{"formula": "AlGa5Se6", "case": "nanosheet", "xc": "DFT-PBE", "lattice parameter a [angstrom]": 6.603, "thickness d from the bottommost to the topmost atom [angstrom]": 4.847}
{"formula": "(010)-oriented monoclinic CaC2-II surface", "case": "film thickness 6.1 Å", "xc": "DFT-r2SCAN", "EA [eV]": 2.95}
{"formula": "GaAlO3", "sg": "R3m", "case": "nanosheet, 3-layer stack", "xc": "PBE+D3(BJ)", "mean nearest-neighbor separation [angstrom]": 1.841, "thickness d from the bottommost to the topmost atom [angstrom]": 18.19, "avg. interlayer spacing [angstrom]": 6.883}
{"formula": "Ta3Nb", "sg": "Cmmm", "case": "(010) surface, 7.1 Å film", "xc": "DFT-PBEsol", "workfunction [eV]": 4.84}
{"formula": "(11-20)-oriented TiSiC2 surface", "sg": "P3m1", "case": "film thickness 6.5 Å", "xc": "PET-MAD-S 1.6 (machine-learned potential)", "surface energy [J/m²]": 2.16}
{"formula": "AgCuAl", "sg": "R3m", "xc": "PET-MAD-S 1.6 (machine-learned potential)", "mean atomic volume [Å³/atom]": 14.7}
{"formula": "ZrN", "sg": "P63/mmc", "case": "(10-10) surface, 8.2 Å film", "xc": "DFT-PBE", "workfunction [eV]": 3.90, "lab value": "ZrN (Fm-3m): work function = 3.9 eV"}
{"formula": "Sn2S3Se", "sg": "P1", "xc": "PBE+D3(BJ)", "lattice parameter a [angstrom]": 3.708, "cell length b [angstrom]": 6.415, "unit-cell edge length c [angstrom]": 12.32}